Simulation summary

Ti6AlSiC4 (P-6m2) / PW91 (remark: doubtful: it includes the strain energy of another functional's geometry) / enthalpy of formation: -0.89 eV/atom
AlB3N2As2 (Pmm2), at 2 gigapascals / DFT (LDA) / atomic volume: 12.5 A^3/atom